Computed values

According to DFT (r2SCAN), Al on Ga's site next to a vacancy of Ga in wurtzite GaN (space group P63mc) (charge -3, C1 symmetry, local vibrational mode: the highest of 5 found about its light atoms, mainly a stretch of N-Al) has an isotope shift of the harmonic wavenumber (¹⁵N in place of ¹⁴N at an N 1.79 Å from the defect's Al) of -21.0 cm-1.

According to DFT (r2SCAN), N on Se's site next to Nb on W's site in 2H-WSe2 (space group P63/mmc) (2H polytype, at the measured lattice, charge -1, Cs symmetry, local vibrational mode: the 2nd highest of 3) has an isotope shift of the harmonic wavenumber (¹⁵N in place of ¹⁴N at the defect's N) of -18.3 cm-1.

At the DFT (r2SCAN) level, interstitial F complexed with a C interstitial in 4H-SiC (4H polytype, charge -2, Cs symmetry, local vibrational mode: the only one found about its light atoms, mainly a stretch of C-C) (remark: further local modes may be missing) shows an isotope shift of the harmonic wavenumber (¹³C in place of ¹²C at the defect's C) of -24.3 cm-1 and an isotope shift of the harmonic wavenumber (¹³C in place of ¹²C at a C 1.44 Å from the defect's C) of -23.2 cm-1.

According to DFT (r2SCAN), a Si substitutional complexed with a N substitutional in diamond-cubic Ge (at the measured lattice, charge -1, Cs symmetry, local vibrational mode: the 3rd highest of 5, mainly a stretch of Ge-Si) has an isotope shift of the harmonic wavenumber (³⁰Si in place of ²⁸Si at the defect's Si) of -9.7 cm-1.